Calculated properties

GeSiO4 [C2], under biaxial strain of -1.2% in the (001) plane | vdW-DF-cx (remark: doubtful) | hole eff. mass (directional harmonic avg.) 3.284 m0
BaSrVSnO6 [P3m1] | PBE+U (remark: doubtful) | conduction-band effective mass 2.96 m0